Simulation summary

Mg3SbAs [P21/m] was studied in r2SCAN+rVV10, where its formation energy from the elements equals -0.61 eV/atom.

Within DD-RSH-CAM, β-MgCl2 is found to have a calculated DD-RSH-CAM minimum direct gap minus fundamental gap of 0.00 eV.